DFT results

TiCoNi2Al4 in P4/mmm, neutral H interstitial, 32-atom cell, from the pure elements by r²SCAN → ΔE_f 0.2 eV
ScSeS (100) surface in P2₁, 7.4 Å thick layer by MACE-MPA-0 (machine-learned potential) (remark: doubtful: the cells may differ in a second way, such as a distortion that only some of them made, so their differences needn't come from the stated change) → surface energy γ 0.4 J m⁻²
Ga₆N₅As in Cm by GGA-PBEsol → DOS within ~0.4 eV of E_F 0.046 states/eV per atom
LaAu₅ in P6/mmm, Ba at the La position, 1 of 6 replaced by GGA-PBEsol → DOS within ~0.4 eV of E_F 0.509 states/eV per atom
TaGeSb in P4/nmm by r2SCAN+SOC (remark: doubtful: it includes the strain energy of another functional's geometry) → formation energy from the elements -0.2 eV per atom
ZrS₂I₂ in C2/m, two-dimensional structure, 1L by HISS+SOC → CBM depth below vacuum 4.3 eV
ScTiCu₄GaAl in P4/mmm, neutral vacant Al site, 32-atom supercell, referenced to the pure elements by r²SCAN → ΔE_f 3.0 eV
Ta2PdSe6 in C2/m, neutral Pd vacancy, 45-atom cell, from the pure elements by r²SCAN (remark: doubtful: it includes the strain energy of another functional's geometry) → ΔE_f 2.2 eV
BaSe2S in P-421m by GGA-PBEsol (remark: doubtful) → static k value 14
ZrTiNbSb in I4/mmm by GGA-PBEsol → DOS within ~0.4 eV of E_F 0.746 states/eV per atom, Hill shear modulus 64.60 GPa, VRH Young's modulus 166.7 GPa, highest Γ-point phonon frequency of the simulation cell 235.9 1/cm, enthalpy of mixing ΔH_mix from the P4/mmm end members Ti₂NbSb and Zr₂NbSb 32.77 meV/atom, ν_VRH 0.290
PdCrO4 in Cmmm, (100) surface, 9.4 Å film by TM → DOS within ~0.2 eV of E_F 0.391 states/eV per atom, spin polarisation near the Fermi level 74.21 %, maximum spin magnetic moment on a single atom 1.840 μ_B
NbMo2Pt in Ama2, (110) surface, 4.1 Å film by HSE (remark: doubtful: it includes the strain energy of another functional's geometry) → surface energy γ 2.7 J m⁻²
Hg₃ZnS₄ (010) surface in Cm, 8.1 Å thick layer by HISS+SOC → theoretical energy band gap 2.3 eV
Y₈PtGe₃Te₄ in R-3m, neutral vacant Ge site, 32-atom supercell, referenced to the pure elements by PET-OMat-S (machine-learned potential) → ΔE_f 2.4 eV
Na₂MoCl₆ in P-31m by HSE → magnetization M 0.2 μB/atom
Ga2S2Te in I41md, Cl substituting for Te, 1 in 6 by GGA-PBEsol (remark: doubtful) → substitution energy 0.2 eV